Crystal & System & Functional & Remark & Result \\
\hline
a-In–Ga–Zn–O with cation ratio In:Ga:Zn = 1:2:1 & In atom (with a share of the trapped electrons; neighbours O at 2.20, 2.31, 2.38 and 2.39 Å; nearest metal Zn at 2.74 Å; 3.99 Å from the defect) at interstitial H (charge -1; as a hydroxyl; nearest metals Zn at 2.5 Å, Ga at 2.5 Å, Ga at 2.6 Å, Zn at 2.9 Å and Ga at 3.1 Å) & LAK on r2SCAN geometries & such values missed their lab check, which had only other elements; a learned potential made the glass; it may ionize in a larger cell; metals trap two of the electrons, and in HSE06 such forms are almost never as stable as charge +1; includes a lasting rearrangement of the glass; the sign means little, as η is near 1 & quadrupole coupling C_Q of ¹¹⁵In -206 MHz; field-gradient asymmetry η 0.97 \\
amorphous In-Zn-O with In:Zn = 5:1 & In atom (bonded to 6 O at 2.09 to 2.45 Å), pristine structure from quench run 3 & LAK on r2SCAN geometries & such values missed their lab check, which had only other elements; a learned potential made the glass & quadrupole coupling C_Q of ¹¹⁵In -311 MHz \\
a-In–Ga–Zn–O with cation ratio In:Ga:Zn = 4:1:1 & In atom (neighbours O at 2.01, 2.12, 2.12, 2.27 and 2.31 Å; nearest metal Zn at 3.01 Å; 2.61 Å from the defect) at an O vacancy (charge +2; the missing O was bonded to 3 In and 1 Ga; nearest metals Ga at 2.3 Å, In at 2.6 Å, In at 2.6 Å, In at 2.6 Å and Zn at 2.7 Å) & HSE06 on r2SCAN geometries & such values missed their lab check, which had only other elements; a learned potential made the glass; the sign means little, as η is near 1 & quadrupole coupling C_Q of ¹¹⁵In -388 MHz; field-gradient asymmetry η 0.93 \\
amorphous In-Zn oxide (In:Zn = 2:1) & In atom (bonded to 6 O; 3.47 Å from the defect) at interstitial H (charge -1; as H on metal; nearest metals Zn at 1.8 Å, In at 1.9 Å, Zn at 2.3 Å, Zn at 2.9 Å and In at 3.5 Å) & HSE06 on r2SCAN geometries & such values missed their lab check, which had only other elements; a learned potential made the glass; usually not the lowest form at this charge; the sign means little, as η is near 1 & quadrupole coupling C_Q of ¹¹⁵In -194 MHz \\
a-In–Ga–Zn–O with cation ratio In:Ga:Zn = 2:3:1 & In atom (bonded to 5 O; 3.59 Å from the defect) at an O vacancy (charge 0; the missing O was bonded to 2 In and 2 Ga; nearest metals In at 1.9 Å, Ga at 1.9 Å, Ga at 2.4 Å, In at 2.4 Å and In at 3.6 Å) & HSE06 on r2SCAN geometries & such values missed their lab check, which had only other elements; a learned potential made the glass & quadrupole coupling C_Q of ¹¹⁵In 303 MHz \\
a-In–Ga–Zn–O with cation ratio In:Ga:Zn = 2:1:3 & In atom (neighbours O at 2.13, 2.16, 2.19, 2.25 and 2.27 Å; H at 1.92 Å; nearest metal Zn at 3.20 Å; 1.92 Å from the defect) at an O vacancy holding two H (charge +2; as one H on metal and a hydroxyl; the missing O was bonded to 3 In and 1 Zn; nearest metals In at 2.1 Å, In at 2.1 Å, Zn at 2.5 Å, In at 2.6 Å and Zn at 3.2 Å) & HSE06 on r2SCAN geometries & such values missed their lab check, which had only other elements; a learned potential made the glass & quadrupole coupling C_Q of ¹¹⁵In 208 MHz; field-gradient asymmetry η 0.21 \\
amorphous In-Ga-Zn oxide (In:Ga:Zn = 5:1:6) & In atom (with a share of the trapped electrons; neighbours O at 2.13, 2.24, 2.32 and 2.38 Å; nearest metal In at 2.84 Å; 3.28 Å from the defect) at interstitial H (charge -1; as a hydroxyl; nearest metals In at 2.7 Å, Zn at 2.7 Å, Ga at 2.8 Å, Zn at 2.8 Å and Zn at 3.3 Å) & HSE06 on r2SCAN geometries & such values missed their lab check, which had only other elements; a learned potential made the glass; it may ionize in a larger cell; metals trap two of the electrons, and in HSE06 such forms are almost never as stable as charge +1 & quadrupole coupling C_Q of ¹¹⁵In -326 MHz; field-gradient asymmetry η 0.42 \\
amorphous In-Ga-O with In:Ga = 1:1 & In atom (bonded to 5 O; 3.72 Å from the defect) at an O vacancy holding one H (charge -1; as H on metal; the missing O was bonded to 2 In and 1 Ga; nearest metals Ga at 1.9 Å, In at 2.3 Å, In at 2.5 Å, In at 3.6 Å and Ga at 3.7 Å) & HSE06 on r2SCAN geometries & such values missed their lab check, which had only other elements; a learned potential made the glass; it may ionize in a larger cell; metals trap two of the electrons, and in HSE06 such forms are almost never as stable as charge +1; the sign means little, as η is near 1 & quadrupole coupling C_Q of ¹¹⁵In 155 MHz \\
amorphous In-Zn-O with In:Zn = 1:1 & In atom (bonded to 6 O; 3.76 Å from the defect) at an O vacancy (charge +2; the missing O was bonded to 2 In and 2 Zn; nearest metals Zn at 2.4 Å, In at 2.5 Å, Zn at 2.7 Å, In at 2.8 Å and Zn at 2.9 Å) & r2SCAN & such values missed their lab check, which had only other elements; a learned potential made the glass; the sign means little, as η is near 1 & quadrupole coupling C_Q of ¹¹⁵In -182 MHz; field-gradient asymmetry η 0.95 \\
a-In–Ga–Zn–O with cation ratio In:Ga:Zn = 2:1:2 & In atom (bonded to 5 O; 3.91 Å from the defect) at an O vacancy holding one H (charge -1; as H on metal; the missing O was bonded to 3 In and 1 Ga; nearest metals Ga at 1.8 Å, In at 2.2 Å, In at 2.4 Å, In at 2.5 Å and Ga at 3.4 Å) & HSE06 on r2SCAN geometries & such values missed their lab check, which had only other elements; a learned potential made the glass; it may ionize in a larger cell; metals trap two of the electrons, and in HSE06 such forms are almost never as stable as charge +1; the sign means little, as η is near 1 & quadrupole coupling C_Q of ¹¹⁵In -175 MHz \\
a-In–Ga–Zn–O with cation ratio In:Ga:Zn = 3:1:1 & In atom (bonded to 6 O; 2.72 Å from the defect) at interstitial H (charge +1; as a hydroxyl; nearest metals In at 2.5 Å, Ga at 2.6 Å, In at 2.7 Å, In at 2.7 Å and In at 2.7 Å) & HSE06 on r2SCAN geometries & such values missed their lab check, which had only other elements; a learned potential made the glass & quadrupole coupling C_Q of ¹¹⁵In 183 MHz \\
a-In–Ga–Zn–O with cation ratio In:Ga:Zn = 10:1:1 & In atom (bonded to 6 O; 3.50 Å from the defect) at interstitial H (charge -1; as H on metal; nearest metals In at 1.9 Å, In at 2.1 Å, Ga at 2.3 Å, Ga at 2.6 Å and In at 2.8 Å) & LAK on r2SCAN geometries & such values missed their lab check, which had only other elements; a learned potential made the glass; usually not the lowest form at this charge & quadrupole coupling C_Q of ¹¹⁵In 109 MHz \\
amorphous InGaZnO4 of low density (5.24 g/cm³) & In atom (bonded to 5 O; 3.59 Å from the defect) at an O vacancy holding one H (charge -1; as H on metal; the missing O was bonded to 1 In, 1 Ga and 1 Zn; nearest metals Ga at 1.5 Å, Zn at 1.7 Å, In at 2.3 Å, Zn at 3.0 Å and Zn at 3.3 Å) & LAK on r2SCAN geometries & such values missed their lab check, which had only other elements; a learned potential made the glass; it may ionize in a larger cell; metals trap two of the electrons, and in HSE06 such forms are almost never as stable as charge +1; the sign means little, as η is near 1 & quadrupole coupling C_Q of ¹¹⁵In -189 MHz \\
amorphous In-Zn-O with In:Zn = 1:2 & In atom (bonded to 6 O at 2.14 to 2.24 Å), pristine structure from quench run 5 & r2SCAN with semicore states & such values missed their lab check, which had only other elements; a learned potential made the glass & quadrupole coupling C_Q of ¹¹⁵In -157 MHz \\
a-In–Ga–Zn–O with cation ratio In:Ga:Zn = 3:2:1 & In atom (bonded to 6 O; 2.66 Å from the defect) at interstitial H (charge -1; as H on metal; nearest metals In at 1.8 Å, In at 1.9 Å, In at 2.7 Å, In at 3.0 Å and Zn at 3.2 Å) & HSE06 on r2SCAN geometries & such values missed their lab check, which had only other elements; a learned potential made the glass; usually not the lowest form at this charge & quadrupole coupling C_Q of ¹¹⁵In 374 MHz \\
amorphous In-Ga-Zn oxide (In:Ga:Zn = 1:4:1) & In atom (bonded to 5 O; 3.96 Å from the defect) at an O vacancy (charge +2; the missing O was bonded to 3 Ga; nearest metals Ga at 1.7 Å, Ga at 2.3 Å, Ga at 2.3 Å, Ga at 3.4 Å and Ga at 3.6 Å) & r2SCAN & such values missed their lab check, which had only other elements; a learned potential made the glass & quadrupole coupling C_Q of ¹¹⁵In 206 MHz; field-gradient asymmetry η 0.44 \\